Calculated properties

1. wurtzite GaN in P6₃mc, No. 186, substitutional Li impurity at the Ga site complexed with an interstitial F atom, charge -2, spin 1/2, about Cs symmetry, nucleus: Ga with 4 N at 1.95 to 1.97 Å, 2.66 Å from the atom with the most spin: HSE06 (remark: the isotropic part lacks core polarization) gallium-69 hyperfine parameter along the principal axis of weakest coupling -29.9 MHz, intermediate-magnitude principal value of the ⁶⁹Ga hyperfine tensor -32.0 MHz, ⁶⁹Ga A-tensor eigenvalue of largest magnitude -32.9 MHz